Simulation summary

crystal  symmetry  system  method  result  lab value
cesium sodium indium antimonide (Cs2NaInSb2)  Ibam  -  r2SCAN+rVV10  crystal density 4.65 g/cm³; formation energy with respect to competing phases -74 meV/atom; cohesive energy 2.47 eV per atom  -
NaBeAsO4  R-3m  -  r2SCAN+rVV10  crystal density 3.23 g/cm³; cohesive energy 4.84 eV per atom  -
calcium zirconium oxide (CaZrO2)  P63/mmc  -  PBE  crystal density 5.32 g/cm³; formation energy with respect to competing phases 109 meV/atom; cohesive energy 6.29 eV per atom  -
iron gallium molybdenum oxide (Fe2GaMoO6)  Pna21  -  r2SCAN+U  crystal density 5.59 g/cm³; formation energy with respect to competing phases 33 meV/atom  -
Ca2NiO2(PO4)  Cmc21  -  r2SCAN+U  crystal density 3.66 g/cm³; formation energy with respect to competing phases 83 meV/atom  -
ZrIrPtH7  C2/m  -  r2SCAN  crystal density 8.07 g/cm³; formation energy with respect to competing phases 90 meV/atom; cohesive energy 3.72 eV per atom; density of states at the Fermi level 0.09 per eV per atom  -
Dy2CdS4  Fd-3m  -  r2SCAN+rVV10  crystal density 5.36 g/cm³; formation energy with respect to competing phases 16 meV/atom  density 5.22 g/cm³ (spinel, directly measured)
BaAgTeCl  P4/nmm  -  r2SCAN+rVV10  crystal density 5.92 g/cm³; formation energy with respect to competing phases 2 meV/atom; cohesive energy 4.01 eV per atom  -
lithium barium zinc arsenide (Li2BaZnAs2)  C2/m  -  PBE  crystal density 4.58 g/cm³; formation energy with respect to competing phases 36 meV/atom; cohesive energy 2.79 eV per atom  -
Ta9C8S2  R-3m  -  r2SCAN+rVV10  crystal density 12.73 g/cm³; formation energy with respect to competing phases 17 meV/atom; cohesive energy 8.32 eV per atom; density of states at the Fermi level 0.29 per eV per atom  -
wurtzite-stannite Cu2HgSiS4  -  -  r2SCAN  crystal density 5.23 g/cm³; formation energy with respect to competing phases -4 meV/atom; cohesive energy 3.59 eV per atom  density 5.218 g/cm³ (wurtz-stannite, 300 K, X-ray)
AgIn5Po8  P-4  -  r2SCAN+rVV10  crystal density 7.46 g/cm³; formation energy with respect to competing phases -2 meV/atom; cohesive energy 2.81 eV per atom; density of states at the Fermi level 0.00 per eV per atom  -
Cr3Hf4S8  C2/m  -  r2SCAN  crystal density 7.02 g/cm³; formation energy with respect to competing phases 77 meV/atom; cohesive energy 5.34 eV per atom; density of states at the Fermi level 0.26 per eV per atom  -
pseudo-hollandite RbCr5Se8  -  -  r2SCAN  crystal density 5.25 g/cm³; formation energy with respect to competing phases -19 meV/atom; cohesive energy 3.70 eV per atom  -
LaPt5Bi  R-3m  no spin  r2SCAN  crystal density 16.22 g/cm³; cohesive energy 5.62 eV per atom; density of states at the Fermi level 0.492 per eV per atom  -
manganese vanadium oxide (MnVO3)  R-3  -  r2SCAN  crystal density 4.93 g/cm³  -
cesium osmium oxide (Cs2OsO4)  Amm2  -  r2SCAN  crystal density 6.12 g/cm³; formation energy with respect to competing phases -16 meV/atom; cohesive energy 4.52 eV per atom  -
lithium cobalt gallium hydride (LiCoGaH5)  P21/m  -  r2SCAN  crystal density 3.40 g/cm³; cohesive energy 2.74 eV per atom  -
lithium magnesium hafnium oxide (Li2MgHfO4)  I-4m2  -  r2SCAN  crystal density 5.97 g/cm³; formation energy with respect to competing phases 14 meV/atom; cohesive energy 5.82 eV per atom  -
La4O4(O2)F2  Cmm2  -  r2SCAN  crystal density 5.72 g/cm³; cohesive energy 6.43 eV per atom  -
Eu2SiSe4  P21/m  -  r2SCAN+rVV10  crystal density 5.82 g/cm³; cohesive energy 4.48 eV per atom  -
KAu  I4/mmm  -  rev-vdW-DF2  crystal density 4.14 g/cm³; formation energy with respect to competing phases 218 meV/atom  -
Li3PS4 (lithium tetrathiophosphate)  R3c  -  r2SCAN  crystal density 1.92 g/cm³; formation energy with respect to competing phases 41 meV/atom; cohesive energy 3.53 eV per atom  -
barium nickel cobalt oxide (BaNiCo3O8)  R-3m  -  r2SCAN+U  crystal density 4.71 g/cm³; formation energy with respect to competing phases 48 meV/atom  -